Relaxed structures from a DFT study of C on N's site next to a vacancy of B in BN (F-43m)

They can include metastable forms, forms that only their symmetry keeps from distorting, and reference structures, such as a clean host or a free molecule. Many lattices were held, and may come from another functional. Learned potentials proposed many of the starting structures, and made any amorphous part.

A supercell with the defect (47 B, 1 C and 47 N atoms, net moment 2 μB), relaxed in r2SCAN:
95
Lattice="7.2196 -3.6098 3.6098 7.2196 -1.8049 -5.4147 0 9.0245 -1.8049" pbc="T T T"
B 7.218 -1.803 -5.414
B 7.22 1.804 -5.416
B 9.022 3.609 -5.411
B 7.226 5.414 -5.422
B 5.42 7.223 -5.418
N 8.122 -0.905 -4.51
N 6.32 0.895 -4.519
N 9.918 0.897 -4.5
N 8.126 2.704 -4.515
N 6.337 4.514 -4.528
N 9.926 4.512 -4.509
N 4.511 6.323 -4.518
B 10.831 -3.607 -3.603
B 9.024 -1.806 -3.609
B 7.218 -0.001 -3.61
B 10.826 -0.002 -3.606
B 5.407 1.807 -3.61
B 9.021 1.805 -3.606
B 12.632 1.806 -3.613
B 7.214 3.62 -3.609
B 10.828 3.609 -3.61
B 5.466 5.417 -3.612
B 9.023 5.414 -3.609
B 3.61 7.221 -3.61
N 6.38 2.644 -2.787
C 4.423 4.605 -2.8
N 8.126 -2.706 -2.709
N 11.731 -2.708 -2.707
N 6.319 -0.9 -2.708
N 9.926 -0.905 -2.706
N 13.539 -0.903 -2.709
N 4.512 0.902 -2.707
N 8.122 0.901 -2.705
N 11.733 0.902 -2.706
N 9.926 2.707 -2.707
N 13.539 2.708 -2.71
N 8.121 4.512 -2.708
N 2.703 6.324 -2.712
N 6.337 6.332 -2.71
B 12.634 -3.609 -1.805
B 7.225 -1.798 -1.804
B 10.83 -1.811 -1.808
B 5.412 0.003 -1.805
B 9.024 -0.005 -1.802
B 12.635 0 -1.804
B 3.611 1.809 -1.81
B 7.207 1.814 -1.799
B 10.829 1.805 -1.806
B 1.807 3.609 -1.804
B 9.02 3.611 -1.806
B 3.612 5.414 -1.757
B 7.212 5.412 -1.815
B 1.805 7.217 -1.8
N 11.732 -4.513 -0.902
N 9.926 -2.711 -0.903
N 4.514 -0.903 -0.902
N 8.126 -0.899 -0.902
N 11.732 -0.921 -0.916
N 2.701 0.892 -0.896
N 6.314 0.907 -0.904
N 9.923 0.907 -0.909
N 0.905 2.706 -0.902
N 8.117 2.71 -0.905
N 2.696 4.512 -0.884
N 9.926 4.512 -0.903
N 0.906 6.317 -0.906
N 4.512 6.33 -0.885
N 4.432 2.642 -0.838
N 6.378 4.59 -0.841
B 10.828 -3.61 0.001
B 5.416 -1.805 0.001
B 9.021 -1.809 0
B 3.608 -0.003 0.003
B 7.219 0.004 -0.001
B 10.83 -0.049 0
B 1.803 1.802 0.004
B 5.413 1.818 -0.012
B 9.021 1.807 -0.001
B 3.61 3.614 -0.003
B 7.205 3.606 -0.012
B 5.407 5.414 -0.003
N 8.126 -2.706 0.906
N 2.707 -0.904 0.905
N 6.32 -0.901 0.903
N 9.915 -0.921 0.903
N 4.509 0.897 0.909
N 8.125 0.903 0.902
N 6.314 2.709 0.898
N 4.512 4.512 0.903
N 8.124 4.512 0.903
B 9.021 -3.612 1.804
B 7.219 -1.804 1.807
B 5.417 -0.001 1.806
B 7.219 1.806 1.801
N 6.32 -2.701 2.715

A supercell with the defect (47 B, 1 C and 47 N atoms, net moment 2 μB), relaxed in HSE06:
95
Lattice="7.2196 -3.6098 3.6098 7.2196 -1.8049 -5.4147 0 9.0245 -1.8049" pbc="T T T"
B 7.218 -1.803 -5.414
B 7.22 1.804 -5.416
B 9.021 3.61 -5.411
B 7.226 5.415 -5.422
B 5.419 7.224 -5.418
N 8.122 -0.904 -4.51
N 6.319 0.895 -4.519
N 9.919 0.898 -4.501
N 8.126 2.705 -4.514
N 11.731 2.707 -4.511
N 6.337 4.515 -4.528
N 9.926 4.513 -4.509
N 4.513 6.322 -4.518
B 10.83 -3.606 -3.603
B 9.024 -1.805 -3.609
B 7.218 -0.001 -3.61
B 10.827 -0.002 -3.606
B 5.406 1.803 -3.613
B 9.021 1.805 -3.606
B 12.632 1.806 -3.612
B 7.217 3.621 -3.612
B 10.827 3.61 -3.609
B 5.468 5.423 -3.618
B 9.023 5.414 -3.61
B 3.61 7.221 -3.609
N 6.381 2.643 -2.787
C 4.419 4.609 -2.803
N 8.126 -2.706 -2.709
N 11.732 -2.708 -2.706
N 6.319 -0.9 -2.708
N 9.927 -0.905 -2.706
N 13.539 -0.903 -2.709
N 4.512 0.901 -2.708
N 8.122 0.901 -2.704
N 11.733 0.902 -2.706
N 9.926 2.707 -2.706
N 13.539 2.708 -2.71
N 8.122 4.512 -2.708
N 2.704 6.323 -2.71
N 6.337 6.332 -2.71
B 12.633 -3.609 -1.805
B 7.226 -1.798 -1.805
B 10.83 -1.812 -1.809
B 5.413 0.003 -1.805
B 9.024 -0.005 -1.803
B 12.635 -0.001 -1.804
B 3.607 1.805 -1.811
B 7.211 1.81 -1.798
B 10.83 1.805 -1.806
B 1.807 3.609 -1.804
B 9.02 3.61 -1.805
B 3.606 5.42 -1.754
B 7.216 5.415 -1.815
B 1.805 7.218 -1.8
N 11.732 -4.513 -0.902
N 9.926 -2.711 -0.903
N 4.514 -0.903 -0.902
N 8.126 -0.899 -0.902
N 11.731 -0.921 -0.916
N 2.701 0.893 -0.898
N 6.314 0.906 -0.903
N 9.924 0.905 -0.908
N 0.904 2.706 -0.901
N 8.118 2.709 -0.905
N 2.696 4.513 -0.884
N 9.927 4.511 -0.902
N 0.906 6.317 -0.906
N 4.512 6.331 -0.884
N 4.432 2.642 -0.837
N 6.38 4.59 -0.84
B 10.827 -3.61 0
B 5.416 -1.805 0.001
B 9.02 -1.81 0
B 10.824 -0.052 -0.005
B 3.608 -0.003 0.002
B 7.219 0.003 0
B 1.802 1.803 0.003
B 5.414 1.813 -0.008
B 9.022 1.806 0
B 3.607 3.616 0.001
B 7.209 3.605 -0.008
B 5.406 5.417 0.001
N 8.125 -2.707 0.905
N 2.708 -0.903 0.905
N 6.32 -0.901 0.903
N 9.915 -0.921 0.902
N 4.51 0.897 0.908
N 8.125 0.903 0.902
N 6.315 2.709 0.898
N 8.124 4.511 0.903
B 9.021 -3.613 1.805
B 7.219 -1.804 1.807
B 5.416 -0.001 1.807
B 7.219 1.806 1.802
N 6.319 -2.702 2.714

A supercell with the defect (47 B, 1 C and 47 N atoms, net moment 2 μB), relaxed in PBEsol:
95
Lattice="7.2196 -3.6098 3.6098 7.2196 -1.8049 -5.4147 0 9.0245 -1.8049" pbc="T T T"
N 6.319 6.318 -6.32
B 7.22 1.804 -5.415
B 9.021 3.61 -5.411
B 7.226 5.415 -5.422
B 5.421 7.223 -5.418
N 8.122 -0.905 -4.51
N 6.321 0.895 -4.52
N 9.917 0.896 -4.499
N 8.126 2.704 -4.515
N 6.337 4.514 -4.529
N 9.926 4.512 -4.509
N 4.512 6.321 -4.516
B 10.831 -3.607 -3.603
B 9.024 -1.806 -3.609
B 7.218 0 -3.609
B 10.827 -0.002 -3.607
B 5.409 1.81 -3.607
B 9.021 1.806 -3.605
B 12.632 1.805 -3.614
B 7.212 3.619 -3.606
B 10.828 3.609 -3.61
B 5.468 5.417 -3.613
B 9.023 5.413 -3.609
B 3.611 7.22 -3.609
N 6.375 2.649 -2.785
C 4.431 4.597 -2.792
N 8.125 -2.706 -2.709
N 11.731 -2.708 -2.707
N 6.319 -0.9 -2.708
N 9.926 -0.905 -2.706
N 13.54 -0.903 -2.709
N 4.513 0.902 -2.707
N 8.122 0.902 -2.704
N 11.733 0.901 -2.706
N 9.927 2.707 -2.706
N 8.122 4.512 -2.708
N 2.705 6.322 -2.712
N 6.337 6.333 -2.71
B 12.634 -3.609 -1.804
B 7.226 -1.798 -1.805
B 10.83 -1.811 -1.808
B 5.412 0.004 -1.805
B 9.024 -0.004 -1.801
B 12.636 -0.001 -1.804
B 3.612 1.81 -1.809
B 7.203 1.819 -1.801
B 10.831 1.804 -1.805
B 1.808 3.609 -1.804
B 9.02 3.61 -1.806
B 3.612 5.414 -1.755
B 7.21 5.41 -1.814
B 1.805 7.217 -1.8
N 11.732 -4.513 -0.902
N 9.926 -2.711 -0.902
N 4.514 -0.903 -0.902
N 8.126 -0.899 -0.902
N 11.732 -0.921 -0.917
N 2.7 0.891 -0.896
N 6.313 0.907 -0.904
N 9.925 0.906 -0.908
N 0.905 2.706 -0.901
N 8.118 2.71 -0.906
N 2.695 4.512 -0.884
N 9.927 4.511 -0.902
N 0.906 6.317 -0.907
N 4.513 6.331 -0.884
N 4.431 2.644 -0.84
N 6.374 4.588 -0.846
B 10.829 -3.61 0.002
B 5.416 -1.806 0.001
B 9.02 -1.81 -0.001
B 10.83 -0.051 0
B 3.608 -0.003 0.002
B 7.218 0.005 -0.001
B 1.803 1.802 0.004
B 5.411 1.82 -0.015
B 9.022 1.807 -0.001
B 3.611 3.612 -0.005
B 7.202 3.609 -0.016
B 5.409 5.412 -0.006
N 8.126 -2.706 0.907
N 2.706 -0.904 0.905
N 6.32 -0.901 0.902
N 9.914 -0.921 0.903
N 4.508 0.897 0.908
N 8.125 0.904 0.901
N 6.314 2.71 0.898
N 4.512 4.511 0.903
N 8.124 4.511 0.903
B 9.021 -3.614 1.803
B 7.219 -1.805 1.806
B 5.418 -0.001 1.806
B 7.219 1.807 1.801
N 6.32 -2.701 2.715
B 7.218 -3.609 3.61

A supercell with the defect (47 B, 1 C and 47 N atoms, net moment 2 μB), relaxed in RPBE:
95
Lattice="7.2196 -3.6098 3.6098 7.2196 -1.8049 -5.4147 0 9.0245 -1.8049" pbc="T T T"
N 6.319 6.318 -6.32
B 7.22 1.804 -5.415
B 9.021 3.61 -5.411
B 7.226 5.415 -5.422
B 5.421 7.223 -5.418
N 8.122 -0.904 -4.51
N 6.32 0.895 -4.519
N 9.918 0.897 -4.5
N 8.126 2.704 -4.514
N 6.337 4.514 -4.528
N 9.926 4.512 -4.509
N 4.512 6.32 -4.516
B 10.831 -3.607 -3.603
B 9.024 -1.806 -3.609
B 7.218 0 -3.609
B 10.827 -0.002 -3.607
B 5.408 1.81 -3.607
B 9.021 1.806 -3.606
B 12.632 1.805 -3.614
B 7.212 3.619 -3.606
B 10.828 3.609 -3.61
B 5.467 5.415 -3.611
B 9.023 5.413 -3.609
B 3.611 7.22 -3.609
N 6.372 2.652 -2.781
C 4.431 4.597 -2.792
N 8.125 -2.706 -2.709
N 11.731 -2.708 -2.707
N 6.319 -0.9 -2.708
N 9.926 -0.905 -2.706
N 13.54 -0.903 -2.709
N 4.513 0.902 -2.707
N 8.121 0.902 -2.704
N 11.733 0.901 -2.706
N 9.927 2.707 -2.706
N 8.122 4.512 -2.708
N 2.705 6.322 -2.712
N 6.337 6.332 -2.709
B 12.634 -3.609 -1.804
B 7.226 -1.798 -1.804
B 10.83 -1.811 -1.807
B 5.413 0.004 -1.805
B 9.024 -0.004 -1.801
B 12.636 0 -1.804
B 3.612 1.811 -1.809
B 7.204 1.818 -1.801
B 10.83 1.804 -1.805
B 1.807 3.609 -1.804
B 9.02 3.61 -1.806
B 3.613 5.412 -1.756
B 7.21 5.409 -1.814
B 1.805 7.217 -1.8
N 11.732 -4.513 -0.902
N 9.926 -2.711 -0.902
N 4.514 -0.903 -0.902
N 8.126 -0.899 -0.902
N 11.732 -0.921 -0.916
N 2.701 0.892 -0.897
N 6.313 0.908 -0.904
N 9.925 0.906 -0.907
N 0.905 2.706 -0.902
N 8.118 2.71 -0.906
N 2.696 4.512 -0.884
N 9.927 4.511 -0.902
N 0.906 6.317 -0.906
N 4.513 6.331 -0.885
N 4.436 2.648 -0.844
N 6.371 4.584 -0.849
B 10.828 -3.61 0.001
B 5.416 -1.806 0.001
B 9.02 -1.81 -0.001
B 3.608 -0.002 0.002
B 7.218 0.004 -0.001
B 10.831 -0.05 0.001
B 1.803 1.802 0.004
B 5.412 1.82 -0.015
B 9.022 1.806 -0.001
B 3.611 3.613 -0.005
B 7.203 3.608 -0.016
B 5.409 5.412 -0.006
N 8.125 -2.707 0.906
N 2.707 -0.904 0.905
N 6.32 -0.901 0.902
N 9.915 -0.921 0.903
N 4.508 0.898 0.908
N 8.125 0.903 0.901
N 6.314 2.71 0.897
N 4.512 4.511 0.903
N 8.124 4.511 0.903
B 9.021 -3.613 1.803
B 7.219 -1.805 1.806
B 5.417 0 1.806
B 7.219 1.807 1.801
N 6.32 -2.702 2.714
B 7.218 -3.609 3.61
